Calculated properties

Compound, Symmetry, System, Theory, Remark, Formation energy [eV]
Si2GeSn, P3m1, "neutral V_Ge defect (next to 1 Si and 3 Sn), pure-element reservoirs, 36-atom supercell", r²SCAN, doubtful, 1.61
Sr2PdCu3Sn4, P-4m2, "neutral Pd_Sn defect (site 2 of 3), pure-element reservoirs, 30-atom supercell", r²SCAN+D3(BJ)-ATM, -, 0.03
Y2PtZn5, P21/m, "neutral Pt_Zn defect (9-fold site), pure-element reservoirs, 32-atom supercell", r²SCAN, -, -1.06
PdAu3Ag5Sn3, P3m1, "neutral V_Ag defect (site 3 of 5), pure-element reservoirs, 48-atom supercell", HSE06, doubtful: it includes the strain energy of another functional's geometry, 1.11
WPt14Pd, P4/mmm, "neutral Pt vacancy (site 1 of 5), 32-atom cell, from the pure elements", r²SCAN, -, 0.74
CaCoPdGe2, I-4m2, "neutral Ge-on-Pd antisite, 25-atom cell, from the pure elements", r²SCAN, doubtful, 1.69
Sc8Se3S4, C2/m, "neutral V_Sc defect (next to 3 S and 2 Se), pure-element reservoirs, 30-atom supercell", OFR2, doubtful: it includes the strain energy of another functional's geometry, 0.97
Ti3Ga5, Pmmm, "neutral Ga vacancy (site 4 of 4), 32-atom cell, Ga-rich", PBEsol, -, 1.96